First-principles data

compound	space group	case	method	remark	result
UNCl	P4/nmm, No. 129	-	rVV10	doubtful	calculated E<sub>gap</sub> 0.00 eV
C4Cl6	C2/m	-	HSE06+BSE	-	E<sub>B</sub> of the lowest-lying direct exciton 2.364 eV; E<sub>opt</sub> (first bright exciton) 4.071 eV; refractive index n at 589 nm with electron-hole interaction 1.742
Ba<sub>2</sub>MgN<sub>6</sub>Si<sub>6</sub>O<sub>6</sub>	R-3, No. 148	-	SevenNet-l3i5 (machine-learned potential)	without LO-TO splitting	highest optical phonon frequency at Γ 1114 cm⁻¹
Ca<sub>2</sub>RuNbO<sub>6</sub>	C2/m, No. 12	-	r²SCAN	-	atomic volume 11.9 Å3/atom
Al<sub>2</sub>Ni	I4/mcm, No. 140	-	HSE	-	average DOS within approximately ±0.4 eV of the Fermi level 0.300 states/eV per atom
ordered Hg<sub>0.5</sub>Cd<sub>0.5</sub>Se<sub>0.5</sub>Te<sub>0.5</sub>	R3m, No. 160	same cell size and shape as HgZnSeTe	HSEsol	-	calculated E<sub>gap</sub> 0.17 eV
NiCu5Sn2	Pmm2	on the lattice of AgCu5Sn2	r²SCAN	-	average distance from each atom to its closest neighbor 2.643 Å; avg. NN distance at the Ni site (12 neighbors) 2.749 Å
Ca<sub>2</sub>WInO<sub>6</sub>	Fm-3m, No. 225	under an applied pressure of 2 GPa	GGA-PBEsol	-	calculated E<sub>gap</sub> 0.00 eV
Ba<sub>3</sub>Zn<sub>2</sub>Sn<sub>4</sub>	C2/m, No. 12	biaxial ε<sub>∥</sub> = +1%, (001) plane	HSE	-	calculated E<sub>gap</sub> 0.00 eV
CaNb<sub>2</sub>S<sub>6</sub>	C2/m, No. 12	-2% [100] uniaxial strain	r²SCAN	-	elastic strain energy 1.502 meV per atom; uniaxial tensile stress (negative in compression) -0.899 GPa
LaY2RhPd2Al3	Amm2	+3% uniaxial strain along [001], other dimensions held	OFR2	-	average DOS within approximately ±0.2 eV of the Fermi level 0.732 states/eV per atom
Ta3Mn5Co3Zn	P3m1	-	HSE	doubtful: it includes the strain energy of another functional's geometry	ΔE<sub>f</sub> 0.55 eV atom⁻¹